crystal  system  theory  remark  result
dissociation of adsorbed Ru(CH2C(CH)CH2)(C6H6) into adsorbed Ru(C6H6) and adsorbed CH2C(CH)CH2 on Ru(0001)  -  harmonic transition-state theory on optB88-vdW//rev-vdW-DF2  the same calculation in rev-vdW-DF2 missed its lab check on barriers  lg(k_fwd/s⁻¹) at 200 °C 9.6; lg(k_fwd/s⁻¹) at 300 °C 10.2; lg(k_fwd/s⁻¹) at 400 °C 10.6; log10 kb (s⁻¹ per site, unit coverages) at 300 °C 9.7
reaction H2O* + I* → HI* + OH* on the Mo(110) surface  -  harmonic transition-state theory on RPBE//rev-vdW-DF2  -  log10 k_fwd (s⁻¹ per site, unit coverages) at 200 °C -1.9; log10 k_fwd (s⁻¹ per site, unit coverages) at 300 °C 0.5; log10 k_fwd (s⁻¹ per site, unit coverages) at 400 °C 2.2; log10 kb (s⁻¹ per site, unit coverages) at 300 °C 10.8
the reaction SiHCH3* → SiCH3* + H* on Si-terminated Mo3Si(110)  -  harmonic transition-state theory on rev-vdW-DF2  this method missed its lab check on barriers  lg(k_fwd/s⁻¹) at 200 °C 10.7; lg(k_fwd/s⁻¹) at 300 °C 11.3; lg(k_fwd/s⁻¹) at 400 °C 11.6
the reaction CH3CH(CH2)NC(CH3)NCH(CH3)CH3* → CH3CH(CH)NC(CH3)NCH(CH3)CH3* + H* on Al/Co-terminated CoAl(110)  -  harmonic transition-state theory on r2SCAN+rVV10//rev-vdW-DF2  the same calculation in rev-vdW-DF2 missed its lab check on barriers; the program warned about an electronic state; the slab's lower magnetic state isn't used  lg(k_fwd/s⁻¹) at 200 °C 10.2; lg(k_fwd/s⁻¹) at 300 °C 10.7; lg(k_fwd/s⁻¹) at 400 °C 11.1; log10 kb (s⁻¹ per site, unit coverages) at 300 °C 7.7
the reaction CHC* → CH* + C* on Al/Ir-terminated IrAl(110)  -  harmonic transition-state theory on r2SCAN+rVV10//rev-vdW-DF2  the same calculation in rev-vdW-DF2 missed its lab check on barriers  lg(k_fwd/s⁻¹) at 200 °C -10.0; lg(k_fwd/s⁻¹) at 300 °C -6.0; lg(k_fwd/s⁻¹) at 400 °C -3.1; log10 kb (s⁻¹ per site, unit coverages) at 300 °C 2.4
the reaction cyclo[CH(SiH)CHCHCHCH]* → cyclo[CH(Si)CHCHCHCH]* + H* on Si-terminated TaSi2(10-12)  -  harmonic transition-state theory on RPBE//rev-vdW-DF2  -  lg(k_fwd/s⁻¹) at 200 °C 13.0; lg(k_fwd/s⁻¹) at 300 °C 13.1; lg(k_fwd/s⁻¹) at 400 °C 13.1; log10 kb (s⁻¹ per site, unit coverages) at 300 °C 11.0
the reaction C2* → 2 C* on Rh(111)  -  harmonic transition-state theory on rev-vdW-DF2  this method missed its lab check on barriers  lg(k_fwd/s⁻¹) at 200 °C 2.3; lg(k_fwd/s⁻¹) at 300 °C 4.2; lg(k_fwd/s⁻¹) at 400 °C 5.5; log10 kb (s⁻¹ per site, unit coverages) at 300 °C -2.0
the reaction CH3CH2CH2C* → CH3CH2CHC* + H* on Ni/Si-terminated NiSi(111)  -  harmonic transition-state theory on optB88-vdW//rev-vdW-DF2  the same calculation in rev-vdW-DF2 missed its lab check on barriers  lg(k_fwd/s⁻¹) at 200 °C 6.0; lg(k_fwd/s⁻¹) at 300 °C 7.2; lg(k_fwd/s⁻¹) at 400 °C 8.0; log10 kb (s⁻¹ per site, unit coverages) at 300 °C 4.3
the reaction Ti(C2H4)Br3* → TiBr3* + C2H4* on Al-terminated γ-TiAl(110)  -  harmonic transition-state theory on RPBE//rev-vdW-DF2  -  lg(k_fwd/s⁻¹) at 200 °C 7.9; lg(k_fwd/s⁻¹) at 300 °C 8.8; lg(k_fwd/s⁻¹) at 400 °C 9.5
the reaction BO* → B* + O* on Al-terminated Al3Ta(110)  -  harmonic transition-state theory on rev-vdW-DF2  this method missed its lab check on barriers  lg(k_fwd/s⁻¹) at 200 °C -2.8; lg(k_fwd/s⁻¹) at 300 °C -0.1; lg(k_fwd/s⁻¹) at 400 °C 1.7; log10 kb (s⁻¹ per site, unit coverages) at 300 °C 6.8
the reaction Ti(CH3CH(CH3)O)(NH2)* → Ti(NH2)* + CH3CH(CH3)O* on N/Ti-terminated TiN(100)  -  harmonic transition-state theory on r2SCAN+rVV10//rev-vdW-DF2  the same calculation in rev-vdW-DF2 missed its lab check on barriers; the saddle has no imaginary mode on a rigid slab  lg(k_fwd/s⁻¹) at 200 °C -10.9; lg(k_fwd/s⁻¹) at 300 °C -6.9; lg(k_fwd/s⁻¹) at 400 °C -4.0; log10 kb (s⁻¹ per site, unit coverages) at 300 °C 7.6
Hf(HCl)(NH2)Cl3* formation from Hf(NH3)Cl4* on Hf/N-terminated HfN(100)  -  harmonic transition-state theory on rev-vdW-DF2  this method missed its lab check on barriers; the program warned about an electronic state  lg(k_fwd/s⁻¹) at 200 °C -3.4; lg(k_fwd/s⁻¹) at 300 °C -0.6; lg(k_fwd/s⁻¹) at 400 °C 1.3; log10 of the reverse rate constant in s⁻¹ at 300 °C 11.5
reaction Cu(hfac)(vtms)* → Cu(CF3C(O)CC(CF3)O)(vtms)* + H* on Al-terminated θ-CuAl2(001) precovered with 5.5 CH3 per nm²  1.83 nm² cell, hfac: hexafluoroacetylacetonate, vtms: vinyltrimethylsilane, SiC5H12  harmonic transition-state theory on optB88-vdW//rev-vdW-DF2  the same calculation in rev-vdW-DF2 missed its lab check on clean surfaces' barriers; the surface itself rearranges; the layer rearranges into a higher form than its reference, and a lower one may exist; it may split as it lands; may be too fast, as any rise to the separated fragments isn't counted  lg(k_fwd/s⁻¹) at 200 °C -7.9; lg(k_fwd/s⁻¹) at 300 °C -4.2; lg(k_fwd/s⁻¹) at 400 °C -1.5
reaction W((CH3)3CN)(N(CH3)2)2* → W(N(CH3)2)2* + (CH3)3CN* on Si-terminated tetragonal WSi2(112)  -  harmonic transition-state theory on optB88-vdW//rev-vdW-DF2  the same calculation in rev-vdW-DF2 missed its lab check on barriers  lg(k_fwd/s⁻¹) at 200 °C 0.8; lg(k_fwd/s⁻¹) at 300 °C 2.9; lg(k_fwd/s⁻¹) at 400 °C 4.4; log10 kb (s⁻¹ per site, unit coverages) at 300 °C 0.5
reaction CH3CH* + O* → CH3C* + OH* on the Co(0001) surface  -  harmonic transition-state theory on rev-vdW-DF2  this method missed its lab check on barriers  log10 k_fwd (s⁻¹ per site, unit coverages) at 200 °C 2.9; log10 k_fwd (s⁻¹ per site, unit coverages) at 300 °C 4.8; log10 k_fwd (s⁻¹ per site, unit coverages) at 400 °C 6.1; log10 kb (s⁻¹ per site, unit coverages) at 300 °C 1.9
the reaction CH3C(O)CHC(CH2)O* + O* → CH2C(O)CHC(CH2)O* + OH* on Ni(111)  -  harmonic transition-state theory on rev-vdW-DF2  this method missed its lab check on barriers; the barrier may be too low, as DFT didn't follow the whole path  log10 k_fwd (s⁻¹ per site, unit coverages) at 200 °C 3.2; log10 k_fwd (s⁻¹ per site, unit coverages) at 300 °C 4.9; log10 k_fwd (s⁻¹ per site, unit coverages) at 400 °C 6.0; log10 kb (s⁻¹ per site, unit coverages) at 300 °C 6.8